First-principles data

Within PET-OMat-S (machine-learned potential), MgZnSSe (P6₃mc, no. 186) is found to have a ΔH_f of -1.06 eV atom⁻¹.
TlGeSbBr₆ (P312, no. 149) was studied in SCAN+rVV10, where its average volume per atom equals 34.8 Å³/atom.
La2Co2NiPt (Pmma) (Pmma order with 0% unlike pairs) was studied in r2SCAN meta-GGA, where its average volume per atom equals 20.5 Å³/atom.
Within PET-OMat-S (machine-learned potential), CrTi2HfN4 (Cmmm) is found to have a shear modulus (VRH average) of 141.4 GPa, an isotropic Young's modulus in the Voigt–Reuss–Hill (VRH) scheme of 359.9 GPa, a Poisson's ratio (Voigt–Reuss–Hill average) of 0.273, a v_L (polycrystal) of 7.521 km/s, a transverse wave speed c_T in a polycrystalline solid of 4.204 km/s and a θ_D from the mean sound velocity of 648.5 K.